DFT results

According to DFT-PBEsol, NiCuAl (space group Imma) (at 3 GPa) has a theoretical bandgap of 0.00 eV.
According to M06-2X, Br3I3K2S (space group Fmm2) (+2.4% biaxial strain parallel to (001)) has a theoretical direct band gap of 3.891 eV.
At the DFT-PBEsol level, Ga8As3Sb5 (space group R3m) (on the lattice of In8As3Sb5) shows a density of states within about 0.4 eV of the Fermi energy of 0.117 states/eV per atom.
At the hybrid DFT (HSE06) level, As5Ga6N (space group P3m1) (remark: doubtful: it includes the strain energy of another functional's geometry) shows a ΔHf of -0.30 eV per atom.
According to evGW0@r²SCAN, ordered Hf0.75Zr0.25O2 (space group Cmmm) has a theoretical bandgap of 5.22 eV.
According to r²SCAN+SOC, AuIn2 (space group Fm-3m) (remark: doubtful: the k-mesh, or the interpolation on it, may be too coarse) has a density of states within about 0.2 eV of the Fermi energy of 0.327 states/eV per atom and a Fermi-surface average of vF of 11.53 10⁵ m/s.
At the r²SCAN+rVV10 level, TiNi2Al5 (space group P2/m) shows a density of states within about 0.2 eV of the Fermi energy of 0.547 states/eV per atom.
According to MS-PBEl, Nb2Ru3Ti2W (space group I4mm) (remark: doubtful: it includes the strain energy of another functional's geometry) has a ΔHf of -0.45 eV per atom.
At the PBEsol+DMFT level, Fe5MnSi2 (space group P-4m2) shows a largest screened d-shell local moment in the paramagnetic phase of 2.200 μB and a largest unscreened (instantaneous) d-shell local moment of 2.511 μB.
At the v2-sregTM level, HgMg2Sc (space group I4/mmm) shows a density of states within about 0.2 eV of the Fermi energy of 0.410 states/eV per atom.
According to DFT-PBEsol, BiPSSr4 (space group I4mm) (at 1 GPa) has a V/N of 33.3 Å³/atom.
At the DFT-PBEsol level, AgHgPd2 (space group Fm-3m) shows a V/N of 16.2 Å³/atom.
According to DFT (r2SCAN), HfN4Ti2Zr (space group R3m) has a V/N of 10.7 Å³/atom.
According to PET-OMat-S (machine-learned potential), AlBa4Sn8TlZn6 (space group I-42m) (remark: without LO-TO splitting) has a highest-frequency Γ mode without LO–TO splitting of 238 cm^-1.
According to SevenNet-l3i5 (machine-learned potential), Ba2F2O3Ti (space group P4/nmm) has a ΔHf of -3.35 eV per atom.
At the hybrid DFT (HSE06) level, Al3AuO6 (space group P-1) (at 6 GPa) shows a distance from Au to its farthest first-shell neighbor of 1.967 angstrom and a volume change of -2.900 %.
At the WC level, scheelite-type O4VY (space group I4_1/a) (+2.4% biaxial strain parallel to (100)) shows a theoretical direct band gap of 2.833 eV. As measured, unstrained O4VY (I41/amd) has a band gap of 3.5 eV (host of activated phosphor).
According to PET-OMat-S (machine-learned potential), CoTa4W5 (space group P4/mmm) (remark: without LO-TO splitting) has a highest-frequency Γ mode without LO–TO splitting of 216 cm^-1.
According to mTASK, C5H12Cl2N4OZn (space group P-1) (remark: doubtful) has a me* of 7.06 m0.
According to DFT-PBEsol, AlGa2N3 (space group C222) has a K0 of 193 GPa.
At the DFT-PBEsol level, Au2PdTa3 (space group P4/mmm) shows a V/N of 16.5 Å³/atom.
At the DFT-PBEsol level, Ni8N (space group P42/mnm) shows a ΔHf of 0.08 eV per atom.
At the MACE-MPA-0 (machine-learned potential) level, Pt7Al (space group Fm-3m) shows a V/N of 15.4 Å³/atom.
According to DFT-PBEsol, LaPtGeSi (space group Cmcm) has a density of states within about 0.2 eV of the Fermi energy of 0.344 states/eV per atom, a Voigt–Reuss–Hill shear modulus of 56.96 GPa, a Young's modulus (Voigt–Reuss–Hill average) of 147.2 GPa, a νH of 0.292, a speed of sound (longitudinal, polycrystalline) of 4.620 km s⁻¹ and an isotropic aggregate VS of 2.504 km s⁻¹.